Calculations on Ru at the coincidence interface of Cu(111) with β-Si3N4(0001) (most stable site, one solute atom per 0.50 nm², matched at 9:1 surface cells, rotated by 0°, Si3N4 strained by -0.3% and -0.3%) with r²SCAN (remark: an idealized interface, with no sites tried inside the Si3N4) yield a d_min(Ru-N) at the Ru solute of 2.05 Å, a d_min(Ru-Si) at the Ru solute of 2.43 Å, a d_min(Ru-Cu) at the Ru solute of 2.47 Å, a Bader charge of the ruthenium solute of -0.13 e, a m_Hirshfeld of the Ru solute of 0.00 μ_B and a ruthenium solute atomic volume from Voronoi analysis of 12.6 Å^3.